Simulation summary

| Formula | Space group | System | Functional | Electron affinity (EA) [eV] |
|---|---|---|---|---|
| Al2 As1 Sb1 | P3m1 | (11-20) facet, 6.3 Å film | HSE06@PBE | 4.3 |